DFT results

HSE03 predicts that Re4CoNiSn6 (space group Immm) has a theoretical E_gap of 0.00 eV.